Calculated properties

Within r2SCAN, tetragonal AlAuTa2(100) [#139] (3.9 Å thick film) is found to have a mean NN distance of 2.672 Å, a z_max − z_min of the slab's atomic positions of 1.922 Å and a minimum nearest-neighbour distance of 2.658 Å.

Within HSE06+D3, a sheet of ZrSn3S7Se [Pm] (1 layer) is found to have a mean NN distance of 2.557 Å, a vertical distance between the top and bottom atoms of 3.072 Å, an a of 3.664 Å and a lattice constant b of 12.75 Å.

monoclinic Ni2Sc2Zr3(001) [#12] (15.0 Å thick film) was studied in r2SCAN, where its mean NN distance equals 2.576 Å, its z_max − z_min of the slab's atomic positions equals 13.52 Å and its minimum nearest-neighbour distance equals 2.443 Å.

Within r2SCAN, monoclinic Ca2GaPd6(001) [#12] (17.6 Å thick film) is found to have a mean NN distance of 2.589 Å, a z_max − z_min of the slab's atomic positions of 15.49 Å and a minimum nearest-neighbour distance of 2.457 Å.

Within PBEsol, a (001) slab of F6GaNb (thickness ≈ 13 Å, indices referred to the ordered cell, Br substituted for the outermost F) is found to have a mean NN distance of 2.023 Å, a vertical distance between the top and bottom atoms of 13.71 Å and a distance from a substituted site to the nearest host atom in the film of 2.466 Å.

The (110) surface of Ti3WIr2 [P4/mmm] (8.8 Å film) was studied in r2SCAN, where its mean NN distance equals 2.623 Å, its z_max − z_min of the slab's atomic positions equals 6.772 Å and its minimum nearest-neighbour distance equals 2.523 Å.

Within r2SCAN, tetragonal CaGe2NiRu(100) [#119] (6.0 Å thick film) is found to have a mean NN distance of 2.493 Å, a z_max − z_min of the slab's atomic positions of 4.299 Å and a minimum nearest-neighbour distance of 2.297 Å.

monoclinic Au2CuPd2(110) [#12] (7.1 Å thick film) was studied in r2SCAN, where its mean NN distance equals 2.609 Å, its z_max − z_min of the slab's atomic positions equals 6.237 Å and its minimum nearest-neighbour distance equals 2.557 Å.

monoclinic CNTa4(010) [#12] (7.7 Å thick film) was studied in r2SCAN, where its mean NN distance equals 2.110 Å, its z_max − z_min of the slab's atomic positions equals 6.148 Å and its minimum nearest-neighbour distance equals 2.048 Å.

Within HSE06+D3, a sheet of SrO4Cl2 [Ccce] (2 layers) is found to have a mean NN distance of 1.702 Å, a vertical distance between the top and bottom atoms of 11.07 Å and a mean interlayer distance of 6.646 Å.

Within r2SCAN, tetragonal AuNb2V(110) [#123] (9.1 Å thick film) is found to have a mean NN distance of 2.626 Å, a z_max − z_min of the slab's atomic positions of 6.922 Å and a minimum nearest-neighbour distance of 2.511 Å.

cubic Ag2InZr(110) [#225] (4.7 Å thick film) was studied in r2SCAN, where its mean NN distance equals 2.880 Å, its z_max − z_min of the slab's atomic positions equals 3.007 Å and its minimum nearest-neighbour distance equals 2.829 Å.

monoclinic BrF2HgRb(010) [#11] (4.8 Å thick film) was studied in r2SCAN, where its mean NN distance equals 2.358 Å, its z_max − z_min of the slab's atomic positions equals 2.670 Å and its minimum nearest-neighbour distance equals 2.205 Å.

rhombohedral Al2PSb(11-20) [#160] (8.2 Å thick film) was studied in HSE06, where its mean NN distance equals 2.451 Å, its z_max − z_min of the slab's atomic positions equals 7.253 Å and its minimum nearest-neighbour distance equals 2.312 Å.

monoclinic O3SSr(010) [#11] (10.5 Å thick film) was studied in r2SCAN, where its mean NN distance equals 1.729 Å, its z_max − z_min of the slab's atomic positions equals 10.12 Å and its minimum nearest-neighbour distance equals 1.504 Å.

Within r2SCAN, monoclinic C4RuSr3(010) [#12] (5.6 Å thick film) is found to have a mean NN distance of 1.880 Å, a z_max − z_min of the slab's atomic positions of 3.884 Å and a minimum nearest-neighbour distance of 1.262 Å.

The (110) surface of Ni4Cu [I4/m] (11.7 Å film) was studied in PBEsol, where its mean NN distance equals 2.401 Å, its z_max − z_min of the slab's atomic positions equals 10.64 Å and its minimum nearest-neighbour distance equals 2.339 Å.

Within r2SCAN, orthorhombic HfSnZr(001) [#62] (13.6 Å thick film) is found to have a mean NN distance of 2.968 Å, a z_max − z_min of the slab's atomic positions of 12.17 Å and a minimum nearest-neighbour distance of 2.888 Å.

Within HSE06, tetragonal BeCN2(100) [#119] (8.9 Å thick film) is found to have a mean NN distance of 1.328 Å, a z_max − z_min of the slab's atomic positions of 7.866 Å and a minimum nearest-neighbour distance of 1.172 Å.

monoclinic Ga2Sr5(100) [#15] (9.0 Å thick film) was studied in r2SCAN, where its mean NN distance equals 3.201 Å, its z_max − z_min of the slab's atomic positions equals 7.688 Å and its minimum nearest-neighbour distance equals 3.140 Å.

monoclinic MoNb2W8(001) [#12] (13.7 Å thick film) was studied in r2SCAN, where its mean NN distance equals 2.689 Å, its z_max − z_min of the slab's atomic positions equals 12.65 Å and its minimum nearest-neighbour distance equals 2.573 Å.

monoclinic CuLaO3(100) [#14] (12.8 Å thick film) was studied in HSE06, where its mean NN distance equals 1.913 Å, its z_max − z_min of the slab's atomic positions equals 10.82 Å and its minimum nearest-neighbour distance equals 1.797 Å.

Within r2SCAN, tetragonal FePtSc2(110) [#123] (6.7 Å thick film) is found to have a mean NN distance of 2.722 Å, a z_max − z_min of the slab's atomic positions of 4.729 Å and a minimum nearest-neighbour distance of 2.674 Å.

Within r2SCAN, monoclinic As3B5Sb2(100) [#5] (7.8 Å thick film) is found to have a mean NN distance of 1.970 Å, a z_max − z_min of the slab's atomic positions of 7.334 Å and a minimum nearest-neighbour distance of 1.590 Å.

The (010) surface of AgCuNiSn [P21/m] (8.6 Å film) was studied in r2SCAN, where its mean NN distance equals 2.593 Å, its z_max − z_min of the slab's atomic positions equals 7.141 Å and its minimum nearest-neighbour distance equals 2.483 Å.

Within r2SCAN, the (001) surface of scheelite-type CsTcO4 [I41/a] (10.4 Å film) is found to have a mean NN distance of 1.943 Å, a z_max − z_min of the slab's atomic positions of 8.894 Å and a minimum nearest-neighbour distance of 1.706 Å.

Within r2SCAN, tetragonal AlMg4Pt5(110) [#123] (8.3 Å thick film) is found to have a mean NN distance of 2.646 Å, a z_max − z_min of the slab's atomic positions of 6.714 Å and a minimum nearest-neighbour distance of 2.490 Å.

tetragonal AuRu2Y3(110) [#123] (4.8 Å thick film) was studied in r2SCAN, where its mean NN distance equals 2.633 Å, its z_max − z_min of the slab's atomic positions equals 2.972 Å and its minimum nearest-neighbour distance equals 2.548 Å.

Within r2SCAN, trigonal CN2NbZr2(11-20) [#164] (9.6 Å thick film) is found to have a mean NN distance of 2.161 Å, a z_max − z_min of the slab's atomic positions of 8.177 Å and a minimum nearest-neighbour distance of 2.050 Å.

orthorhombic HfNZr2(010) [#71] (6.6 Å thick film) was studied in r2SCAN, where its mean NN distance equals 2.218 Å, its z_max − z_min of the slab's atomic positions equals 4.652 Å and its minimum nearest-neighbour distance equals 2.061 Å.

hexagonal BiCsSn(10-10) [#186] (15.8 Å thick film) was studied in r2SCAN, where its mean NN distance equals 3.295 Å, its z_max − z_min of the slab's atomic positions equals 15.36 Å and its minimum nearest-neighbour distance equals 2.906 Å.

tetragonal CrNi4(001) [#87] (6.9 Å thick film) was studied in r2SCAN, where its mean NN distance equals 2.417 Å, its z_max − z_min of the slab's atomic positions equals 5.660 Å and its minimum nearest-neighbour distance equals 2.396 Å.